Simulation summary

HgAsP (R3m) / r2SCAN and r2SCAN+rVV10 / largest linear electro-optic coefficient: 2.53 pm/V / maximum electro-optic figure of merit n³r: 128 pm/V / largest n³r divided by the dielectric constant along the field: 9.25 pm/V